YRh2NiB [P2/m], Ga substituting for B, 1 in 6 by GGA-PBEsol -> density of states N(E) averaged over approximately E_F ± 0.4 eV 0.179 states/eV per atom
K3S4W [I-43m, No. 217], neutral S_W, 32-atom supercell, elemental reference states by r2SCAN meta-GGA -> energy of formation 3.05 eV
ordered Sc1.5Al0.5N [P6_3/mmc, No. 194], O_N, substituted fraction x = 1/16 by r2SCAN+rVV10 (remark: doubtful: it includes the strain energy of another functional's geometry) -> substitution energy E_sub -2.39 eV
In2MgZr9 [P4/mmm, No. 123], Ca_Mg, substituted fraction x = 1/4 by r2SCAN meta-GGA -> substitution energy E_sub 1.78 eV
tetragonal double perovskite barium holmium tantalate by CHGNet 0.3.0 (machine-learned potential) (remark: doubtful) -> V/N 15.4 A^3/atom
CuSn2As3 [Cc], (010) surface, 6.2 Å film by HSE06 hybrid DFT (remark: doubtful: it includes the strain energy of another functional's geometry) -> specific surface energy 0.61 J/m2
CrMo2W [P4/mmm, No. 123], vanadium-on-Cr substitution, substituted fraction x = 1/8 by r2SCAN+rVV10 -> density of states N(E) averaged over approximately E_F ± 0.4 eV 0.585 states/eV per atom
ordered Hf0.25Zr0.5Ti0.25N [P4mm, No. 99] by HSE06 hybrid DFT -> calculated bandgap energy 0.00 eV
As3O12SbSc4 [R3m, No. 160] by r2SCAN meta-GGA -> ΔH_f -2.55 eV/atom
Ag5Au6In [Immm, No. 71], (001) face, 12.2 Å thick film by HSEsol (remark: doubtful) -> density of states N(E) averaged over approximately E_F ± 0.2 eV 0.274 states/eV per atom
CdGe2Mn2Re [Cccm, No. 66] by GGA-PBEsol -> ΔH_f 0.19 eV/atom
Se8Ta3W, neutral v_Ta (site 1 of 3) in a sheet, 36 atoms/cell by r2SCAN meta-GGA -> density of states N(E) averaged over approximately E_F ± 0.4 eV 0.458 states/eV per atom